Simulation summary

With r2SCAN+rVV10 with HSE06 band edges, we obtain for body-centered cubic Nb (110)/antifluorite Na2O (110), coincidence cell 3 (remark: this method failed a lab check: a barrier's change between two metals on one substrate) an electron barrier of 0.0686 eV and a hole barrier of 3.52 eV.
Calculations on Fm-3m Al(100) on Pnma PbCl2(100) with r2SCAN+rVV10 (remark: this method failed a lab check: work of separation) yield a work of separation of 0.427 J/m².
Calculations on C2/c Ta2O5(110) on P42/mnm SnO2(100), fit 3 with r2SCAN+rVV10 yield a work of separation of 1.04 J/m², a shortest distance across of 2.00 Å and an interface dipole of -0.825 eV.
Calculations on the CsHg5Cl11 homobilayer with r2SCAN+rVV10 yield a work of separation of 0.369 J/m², a shear stiffness of 17.2 GPa/nm and a gap between the layers' outermost nuclei of 0.791 Å.
Calculations on rhombohedral BiI3 (01-12)/cubic InP (111)A, coincidence cell 2 with r2SCAN+rVV10 yield a work of separation of 0.634 J/m², a shortest distance across of 2.49 Å and an interface dipole of 0.104 eV.
Calculations on the cubic Rb2Te (111)/α-CaF2 (111) heterointerface with r2SCAN+rVV10 with HSE06 band edges yield a valence offset (film less substrate) of 5.96 eV and a conduction offset (film less substrate) of -1.01 eV.
With r2SCAN+rVV10, we obtain for P63/mmc AgCoO2(0001) on R-3c Al2O3(0001) a work of separation of 1.06 J/m², a shortest distance across of 2.39 Å and an interface dipole of 1.20 eV.
Calculations on Li on CdS(0001) with r²SCAN yield an interface energy of -4.39 J/m².
With r2SCAN+rVV10, we obtain for cubic ZnS (110)/tetragonal BaSrTi2O6 (100) [perovskite (110)] a work of separation of 0.983 J/m², a shortest distance across of 2.02 Å and an interface dipole of 1.83 eV.
Calculations on tetragonal ZrH2 (101)/hexagonal CdSe (10-10) with r2SCAN+rVV10 (remark: this method failed a lab check: work of separation) yield a work of separation of 0.953 J/m².
Calculations on cubic TiN (100)/L-Mg2NF (001), coincidence cell 2 with r2SCAN+rVV10 yield a shortest distance across of 2.04 Å and an interface dipole of 0.726 eV.
With r2SCAN+rVV10 with HSE06 band edges, we obtain for YOI on MoSTe (remark: this method failed a lab check: barrier for holes) a hole barrier from the lower sheet into the upper of 2.13 eV.